Calculated properties

When a surface Mo atom (bonded to H, O and 10 Mo; 1.2 Å below the adsorbate-free surface's top heavy atom) beside reacted BuSH (split into C4H9S (on Mo) and H (on Mo)) on Mo(110)-(2×1)-O (θ = 1/2, 3-fold hollow sites) (coverage 0.89 per nm²) is calculated with r2SCAN ΔSCF on r2SCAN+rVV10 geometries (remark: its lab check passed, but had no case like this; other products may be lower), the core-level Mo 3d5/2 binding energy (from the Fermi level, calibrated to one measured line) is 228.08 eV, the core-level Mo 3d5/2 binding-energy shift (relative to the substrate's own line) is 0.19 eV, the initial-state part of the Mo 3d5/2 shift (relative to the substrate's own line) is 0.28 eV and the final-state (screening) part of the Mo 3d5/2 shift (relative to the substrate's own line) is -0.09 eV.